HSE06+BSE run on TiZnCl6 (R-3) finished: binding energy of the lowest direct exciton = 0.967 eV, energy of the lowest bright exciton = 2.420 eV
HSE06+BSE run on CaNaSbCl6 (P312) finished: binding energy of the lowest direct exciton = 0.826 eV, energy of the lowest bright exciton = 3.416 eV, refractive index at 589 nm with excitons = 2.136
HSE06+BSE run on CH6BF4N3 (R3m), pressure: 2 GPa finished: binding energy of the lowest direct exciton = 1.902 eV, energy of the lowest bright exciton = 5.547 eV, refractive index at 589 nm with excitons = 1.580
HSE06+BSE run on SiO2 (silicon(IV) oxide) (P6_322), uniaxial strain ∥ [0001]: -1.6% finished: binding energy of the lowest direct exciton = 1.313 eV, refractive index at 589 nm with excitons = 1.502; vs experimental value: unstrained SiO2 (quartz): refractive index 1.544 (at 589 nm, single tabulated index); unstrained SiO2 (α-quartz, P3121): exciton binding energy 0.6 eV (single crystal, approximate, absorption edge minus first exciton peak)
HSE06+BSE run on MgSnF6 (magnesium hexafluorostannate) (P312) finished: binding energy of the lowest direct exciton = 2.632 eV, energy of the lowest bright exciton = 5.115 eV, refractive index at 589 nm with excitons = 1.472
HSE06+BSE run on ZnTa2O6 (zinc tantalate) (C2), under biaxial strain of -1.2% in the (001) plane finished: binding energy of the lowest direct exciton = 0.788 eV, energy of the lowest bright exciton = 5.178 eV, refractive index at 589 nm with excitons = 2.156
HSE06+BSE run on C2H6Zn (P2_1/c), pressure: 3 GPa finished: binding energy of the lowest direct exciton = 0.976 eV, energy of the lowest bright exciton = 4.975 eV, refractive index at 589 nm with excitons = 2.007
HSE06+BSE run on SiF4 (I-43m) finished: binding energy of the lowest direct exciton = 3.755 eV, energy of the lowest bright exciton = 8.062 eV, refractive index at 589 nm with excitons = 1.351
HSE06+BSE run on C8H6BrN (P-1) finished: binding energy of the lowest direct exciton = 1.588 eV, energy of the lowest bright exciton = 3.008 eV, refractive index at 589 nm with excitons = 1.883
HSE06+BSE run on Sc3SbIn2F14 (Imm2) finished: binding energy of the lowest direct exciton = 1.009 eV, energy of the lowest bright exciton = 4.271 eV, onset of strong absorption (10 per μm) = 4.175 eV, reflectance at 589 nm = 9.303 %, refractive index at 589 nm = 1.878
HSE06+BSE run on NbScSr2O6 (Fm-3m) finished: binding energy of the lowest direct exciton = 0.521 eV, refractive index at 589 nm with excitons = 2.274
G0W0+BSE run on Si2H8N2 (P21/c), at 2 GPa finished: binding energy of the lowest direct exciton = 0.631 eV, energy of the lowest bright exciton = 4.645 eV, refractive index at 589 nm with excitons = 1.822
HSE06+BSE run on CaC2-III (C2/m) finished: binding energy of the lowest direct exciton = 0.833 eV, refractive index at 589 nm with excitons = 2.057; vs experimental value: CaC2 (phase not stated): refractive index 1.75 (at 589 nm, tetragonal form)
HSE06+BSE run on Sn2H4O2SSe (Pc) finished: binding energy of the lowest direct exciton = 0.572 eV, refractive index at 589 nm with excitons = 2.417
HSE06+BSE run on W2AlInO8 (P-3m1) finished: binding energy of the lowest direct exciton = 1.820 eV, energy of the lowest bright exciton = 4.348 eV, onset of strong absorption (10 per μm) = 4.220 eV, reflectance at 589 nm = 10.55 %, refractive index at 589 nm = 1.962
HSE06+BSE run on YF3 (yttrium(III) fluoride) (P6_3/mmc) finished: binding energy of the lowest direct exciton = 1.566 eV, energy of the lowest bright exciton = 8.317 eV, refractive index at 589 nm with excitons = 1.710; vs experimental value: YF3 (Pnma): refractive index 1.46 (at 2500 nm)
G0W0+BSE run on BiInSi2O7 (C2) finished: binding energy of the lowest direct exciton = 0.634 eV, energy of the lowest bright exciton = 4.685 eV, onset of strong absorption (10 per μm) = 4.599 eV, reflectance at 589 nm = 10.08 %, refractive index at 589 nm = 1.930
HSE06+BSE run on LaKBr4 (P4/mmm) (remark: doubtful) finished: binding energy of the lowest direct exciton = 0.939 eV, refractive index at 589 nm with excitons = 2.052
HSE06+BSE run on CAl4Cl6O (R3m) finished: binding energy of the lowest direct exciton = 1.527 eV, energy of the lowest bright exciton = 2.038 eV
HSE06+BSE run on MoLiNa2O3F3 (R3) finished: binding energy of the lowest direct exciton = 3.732 eV, energy of the lowest bright exciton = 3.582 eV
HSE06+BSE run on Ti2Al2O7 (C2/c), uniaxial strain ∥ [001]: +2.25% finished: binding energy of the lowest direct exciton = 1.515 eV, energy of the lowest bright exciton = 4.032 eV, refractive index at 589 nm with excitons = 1.996
HSE06+BSE run on Xe (xenon) (P6_3/mmc), under biaxial strain of -1.2% in the (0001) plane finished: binding energy of the lowest direct exciton = 1.470 eV, energy of the lowest bright exciton = 5.902 eV, refractive index at 589 nm with excitons = 1.584; vs experimental value: Xe (solid, Fm-3m): exciton binding energy 1.02 eV (depends on the exciton model applied); unstrained Xe (solid, Fm-3m): refractive index 1.485 (at 589 nm, 80 K)
HSE06+BSE run on beta-beryllium monoxide, uniaxial strain ∥ [100]: -2% finished: binding energy of the lowest direct exciton = 0.692 eV, energy of the lowest bright exciton = 8.574 eV, refractive index at 589 nm with excitons = 1.753; vs experimental value: unstrained BeO (hexagonal, P63mc): refractive index 1.719 (293 K); unstrained BeO (wurtzite, P63mc): exciton binding energy 175 meV, or 0.175 eV
HSE06+BSE run on Cs2NaYbCl6 (Fm-3m), +2.4% biaxial strain in the (001) plane finished: binding energy of the lowest direct exciton = 1.540 eV, energy of the lowest bright exciton = 5.542 eV, refractive index at 589 nm with excitons = 1.801